Task: estimate the r2SCAN result for TaCrNi14 (P4/mmm, No. 123).
Answer: PDOS(E_F) of tantalum 5d orbitals per eV per atom of Ta 0.29, PDOS(E_F) of chromium 3d orbitals per eV per atom of Cr 1.23 and PDOS(E_F) of nickel 3d orbitals per eV per atom of Ni 1.19

Q: What does r2SCAN give for MgPd8Pt2 (C2/m, No. 12)?
A: The PDOS(E_F) of palladium 4d orbitals per eV per atom of Pd is 1.29 and the PDOS(E_F) of platinum 5d orbitals per eV per atom of Pt is 1.64.

Q: What does r2SCAN give for NdOs4B4 (P42/n, No. 86)?
A: The PDOS(E_F) of neodymium 5d orbitals per eV per atom of Nd is 0.31, the PDOS(E_F) of osmium 5d orbitals per eV per atom of Os is 1.23 and the PDOS(E_F) of boron 2p orbitals per eV per atom of B is 0.19.

Q: What does r2SCAN give for Ti2PdSb (P4/mmm, No. 123)?
A: The PDOS(E_F) of titanium 3d orbitals per eV per atom of Ti is 0.58, the PDOS(E_F) of palladium 4d orbitals per eV per atom of Pd is 0.14, the PDOS(E_F) of antimony 5s orbitals per eV per atom of Sb is 0.009 and the PDOS(E_F) of antimony 5p orbitals per eV per atom of Sb is 0.074.

Q: What does r2SCAN give for Y2Zn3 (Immm, No. 71)?
A: The PDOS(E_F) of yttrium 4d orbitals per eV per atom of Y is 1.38 and the PDOS(E_F) of zinc 3d orbitals per eV per atom of Zn is 0.013.

Task: estimate the r2SCAN result for Sc4Ir3Ga (P4/mmm).
Answer: PDOS(E_F) of scandium 3d orbitals per eV per atom of Sc 0.31, PDOS(E_F) of iridium 5d orbitals per eV per atom of Ir 0.37, PDOS(E_F) of gallium 4s orbitals per eV per atom of Ga 0.058 and PDOS(E_F) of gallium 4p orbitals per eV per atom of Ga 0.25

Q: What does r2SCAN give for TiCo6Zn5 (P2/m)?
A: The PDOS(E_F) of titanium 3d orbitals per eV per atom of Ti is 0.60, the PDOS(E_F) of cobalt 3d orbitals per eV per atom of Co is 0.57 and the PDOS(E_F) of zinc 3d orbitals per eV per atom of Zn is 0.014.

Task: estimate the r2SCAN result for ZrRh2Zn (P4/mmm, No. 123).
Answer: PDOS(E_F) of zirconium 4d orbitals per eV per atom of Zr 0.29, PDOS(E_F) of rhodium 4d orbitals per eV per atom of Rh 0.40 and PDOS(E_F) of zinc 3d orbitals per eV per atom of Zn 0.002

Task: estimate the r2SCAN result for Sc6Co5Pt (Cmmm, No. 65).
Answer: PDOS(E_F) of scandium 3d orbitals per eV per atom of Sc 0.31, PDOS(E_F) of cobalt 3d orbitals per eV per atom of Co 0.13 and PDOS(E_F) of platinum 5d orbitals per eV per atom of Pt 0.074

Q: What does r²SCAN+rVV10 give for NiIrSb6 (C2/m, No. 12)?
A: The PDOS(E_F) of nickel 3d orbitals per eV per atom of Ni is 0.69, the PDOS(E_F) of iridium 5d orbitals per eV per atom of Ir is 0.37, the PDOS(E_F) of antimony 5s orbitals per eV per atom of Sb is 0.077 and the PDOS(E_F) of antimony 5p orbitals per eV per atom of Sb is 0.24.

Q: What does r²SCAN+rVV10 give for ZrTi2Se6 (C2/m, No. 12)?
A: The PDOS(E_F) of zirconium 4d orbitals per eV per atom of Zr is 0.084, the PDOS(E_F) of titanium 3d orbitals per eV per atom of Ti is 0.17 and the PDOS(E_F) of selenium 4p orbitals per eV per atom of Se is 0.035.

Q: What does r2SCAN give for La6RhIn2 (P-62m)?
A: The PDOS(E_F) of lanthanum 5d orbitals per eV per atom of La is 1.12, the PDOS(E_F) of lanthanum 4f orbitals per eV per atom of La is 0.11, the PDOS(E_F) of rhodium 4d orbitals per eV per atom of Rh is 0.22, the PDOS(E_F) of indium 5s orbitals per eV per atom of In is 0.041 and the PDOS(E_F) of indium 5p orbitals per eV per atom of In is 0.58.